1. α-cristobalite SiO2(101) slab bearing 4.9 single silanols (≡Si-OH) per square nanometer of surface, band of the C-N stretch of N bonded to C and Mo (mixed with the rock of CH3 bonded to C; skeletal bend at C bonded to three C and N; the lower in wavenumber of 2 such; one mode per cell) at the reacting site after the step O-H* + Mo(NtBu)2(NMe2)2 → O-Mo(NtBu)2(NMe2)* + HNMe2, supercell cross-section 1.6 nm²: rev-vdW-DF2 (remark: the product may have lower forms) average interatomic distance in the bonds that stretch 1.457 Å
2. amorphous InGaZnO4 with 6.9 OH/nm², band of the O-H stretch of OH bonded to Ga (one mode per cell) at the reacting site before the step O-HfCl3* + H2O → O-HfCl2(OH)* + HCl (earlier: HfCl4 binds at O-H and loses Cl as HCl), supercell cross-section 1.2 nm²: r2SCAN+rVV10 (remark: one small patch, and a learned potential made the glass; other bonds also changed, which the equation doesn't show) average interatomic distance in the bonds that stretch 0.963 Å, bond-parallel Cartesian force constant k∥ between the two bonded atoms 49.7 eV/Å²
3. (0001) surface of β-Si3N4 bearing 6.0 NH2 and 6.0 NH per square nanometer, band of the antisymmetric N-C stretch of CH3 bonded to N (one mode per cell) at the reacting site after the step N-H* + Mo(NtBu)2(NMe2)2 → N-Mo(NtBu)2(NMe2)* + HNMe2, supercell cross-section 1.5 nm²: r2SCAN+rVV10 (remark: the product may have lower forms) average interatomic distance in the bonds that stretch 1.449 Å, bond-parallel Cartesian force constant k∥ between the two bonded atoms 20.0 eV/Å², relative contribution of the named vibration to the band 76 %